Computed values

When GaAlIn₂S₆ (space group P6̄m2) is calculated with LDA, the computed energy band gap is 0.20 eV.
We ran PBE on Al₂InBSb₄ (space group P3m1) and found that its computed energy band gap is 0.00 eV.
When ferroelectric orthorhombic ZrO₂ is calculated with HSE06@PBE, the computed energy band gap is 5.91 eV. As measured, ZrO2 (phase not stated) has a band gap of 5.8 eV.
When Li2RhAl (space group F-43m) (+2.4% uniaxial strain along [110]) is calculated with PBE, the computed energy band gap is 0.00 eV.
We ran r²SCAN on gamma-CuBr (space group F-43m) (+2% biaxial strain in the (111) plane) and found that its computed energy band gap is 0.84 eV. When unstrained CuBr (F-43m) is measured, the band gap is 3.0 eV (approximate).
We ran HSE06@PBE on Na2TaNbO6 (space group P4/mmm) (+3.6% uniaxial strain along [110]) and found that its computed energy band gap is 3.52 eV.
When GaIn₃O₆ (space group R3) is calculated with HSEsol, the computed energy band gap is 2.88 eV.
We ran r²SCAN on alpha-Ga₄GeO₈ and found that its computed energy band gap is 2.96 eV.
When perovskite TiHgO₃ (space group R3̄c) (uniaxially strained by +1% along [11̄00]) is calculated with PBEsol, the computed energy band gap is 1.38 eV.
We ran HSEsol on C (space group Fd-3m) and found that its computed energy band gap is 5.25 eV. Experiment gives it a band gap of 5.6 eV (diamond).
When ZrWN2 (space group P4/mmm) (at 4.5 GPa) is calculated with LDA, the computed energy band gap is 0.00 eV.
When Pt₆MoNb (space group P6̄m2) (uniaxially strained by -1% along [0001]) is calculated with r²SCAN+rVV10, the computed energy band gap is 0.00 eV.